Computed values

Crystal  Symmetry  Functional  Result
K$_{2}$Ag$_{2}$HfTe$_{4}$  C222  r²SCAN with spin–orbit coupling  SOC-induced valence-band spin splitting 10 meV; spin-splitting parameter α of the valence band 0.19 eV Å; spin-splitting energy ΔE (CB) 6 meV; CB spin-splitting coefficient α 0.23 eV Å
CaPtGe$_{2}$Si  I4mm  r²SCAN  ε$_{2}$^inter(0.5 eV) 40; ε$_{2}$^inter(0.75 eV) 41; ε$_{2}$^inter(1 eV) 35; ε$_{2}$^inter(1.25 eV) 30; ε$_{2}$^inter(1.5 eV) 23; ε$_{2}$^inter(2 eV) 13
Ba$_{2}$Ca$_{2}$Bi$_{2}$S  I4/mmm  r²SCAN+rVV10 shifted to the HSE06 gap  calculated E$_{onset}$ − E$_{g}$ 0.02 eV; direct absorption edge (α = 10 μm⁻¹) 1.83 eV; optical absorption coefficient for vertical transitions at a wavelength of 589 nm 20 per μm; theoretical maximum power conversion efficiency of a 0.5 μm thick solar cell from direct absorption 30.1 %
Mn$_{2}$Am$_{2}$O$_{7}$  Fd$\bar{3}$m  r²SCAN+U  absolute value of the spin moment μ$_{S}$ at the Mn site (SOC included) 3.21 μB; absolute value of the spin moment μ$_{S}$ at the Am site (SOC included) 4.83 μB; total spin moment M$_{spin}$ with spin–orbit coupling (SOC) 17.68 μB per formula unit
HfZr$_{3}$  P6$_{3}$/mmc  r²SCAN  unscreened Drude plasma energy 3.97 eV; minimum unscreened plasma energy over polarizations 3.85 eV; energy of the lowest plasmon mode 7.89 eV; localised surface plasmon Q factor (−ε$_{1}$/ε$_{2}$) for 633 nm light 0.08; solar absorptance α$_{s}$ (opaque) 38 %; visible transmittance T$_{vis}$ at a film thickness of 10 nm 15 %
Ag2Zn4Al5  Pbam  r²SCAN  d$_{NN}$(Ag–Zn) 2.63 angstrom; distance between nearest zinc atoms 2.68 angstrom; d$_{NN}$(Zn–Al) 2.69 angstrom; d$_{NN}$(Ag–Al) 2.74 angstrom
CaTeO$_{3}$  P2$_{1}$  r²SCAN shifted to the HSE06 gap  589 nm index of refraction with vibration direction approximately normal to (100) 1.84; refractive index (589 nm, 8° from c) 1.90; refractive index n$_{b}$ at 589 nm 1.93
Mg$_{8}$PtAg$_{2}$  C2/m  r²SCAN  ε$_{2}$^inter(0.5 eV) 121; ε$_{2}$^inter(0.75 eV) 53; ε$_{2}$^inter(1 eV) 29; ε$_{2}$^inter(1.25 eV) 19; ε$_{2}$^inter(1.5 eV) 16; ε$_{2}$^inter(2 eV) 20